formula  space group  system  method  volume [Å³ per atom]
ordered SnS0.5Se1.5  #164  (0001) biaxial strain, ε = +1.5%  MACE-MPA-0+D3(BJ) (machine-learned potential)  25
cubic SrFeO3  -  -  DFT-PBEsol  11
ordered Si0.5Sn0.5  #156  -  GFN1-xTB (tight binding)  27
K2TeBrF6  #225  -  DFT (r2SCAN)  24